Simulation summary

Ge3C (R3m, rhombohedral) | GFN1-xTB (tight binding) | volume: 18.6 Å³/atom
WO3 (P4/nmm), +0.75% uniaxial strain along [001] | GW (G0W0 from PBE) | calculated smallest direct gap: 1.147 eV [experiment: unstrained WO3 (P21/c): smallest direct gap = 3.5 eV (direct optical gap, photoelectrochemical)]
Ni2PClBr2, two-dimensional structure, uniaxial ΔL/L0 = -1.5% along the in-plane direction orthogonal to a shortest lattice vector | DFT-PBEsol | transverse strain in the plane: 0.062 %
C49 ZrSi2 | DFT (LDA) | density of states within about 0.2 eV of the Fermi level: 0.225 states/eV per atom
Sr3Ti2HfO9 (P4/mmm, tetragonal), under biaxial strain of +0.75% in the (001) plane | DFT-PBE (remark: doubtful) | hole mass (harmonic mean over directions): 1.319 m_e
HfZrNi6 (P-6m2, hexagonal), under biaxial strain of -1.5% in the (10-10) plane | PW91 | density of states within about 0.2 eV of the Fermi level: 0.253 states/eV per atom
TiO2 (Fd-3m, cubic) | DFT-PBEsol | density: 1.822 g/cm³ | mean distance to the nearest neighbour: 1.808 Å | lattice constant a: 8.350 Å | mean distance from the Ti site to its 4 nearest neighbours: 1.808 Å [experiment: TiO2 (phase not stated): density = 4.24 g/cm³ (ceramic, true density)]
Ga2Al2P3As (Cm, monoclinic) | DFT-r2SCAN (remark: doubtful) | electron effective mass: 0.17 m_e